PBEsol gives an atomic Br adsorbate on the (111)-oriented surface of Cu [Fm-3m] (unreconstructed vicinal (557), A-type steps, 12.4 Å terraces, one Br per 7.6 Å of step, Br in an hcp site at the step, bound to 2 edge and 1 terrace Cu atoms) (remark: not checked against measurements) an E − E(most stable terrace site) of -0.27 eV.
PBEsol gives an atomic H adsorbate on the (111)-oriented surface of Al [Fm-3m] (H in a mid-terrace hcp site on unreconstructed vicinal (332), coordinated to 3 terrace Al, close-packed B-type steps (triangular microfacet), terrace width 13.1 Å, one H per 8.5 Å of step) (remark: not checked against measurements) an E − E(most stable terrace site) of 0.16 eV.
PBEsol predicts that an atomic Cl adsorbate on the (111)-oriented surface of Co [Fm-3m] (step-bound Cl* with 2 Co of the edge row in its first shell, 1 Cl* per 7.3 Å of close-packed B step (triangular microfacet), unreconstructed vicinal (332), 11.3 Å terraces) (remark: not checked against measurements) has an E − E(most stable terrace site) of -0.24 eV.